Computed values

Ba₂CuAuN (No. 123) by r2SCAN+rVV10 → reflectivity at 450 nm 18 %, reflectivity at 550 nm 26 %, reflectivity at 633 nm 36 %, reflectivity at 650 nm 37 %
Tl₂Ac₂HfS₆ (No. 12) by r2SCAN+rVV10 shifted to the HSE06 gap → calculated absorption onset energy minus bandgap 0.67 eV, direct-transition absorption onset at α = 10 × 10⁴ cm⁻¹ 3.47 eV, absorption coefficient at 589 nm from direct transitions 0.00 per μm, ideal solar cell efficiency for a 0.5 μm thick absorber with direct absorption only 3.8 %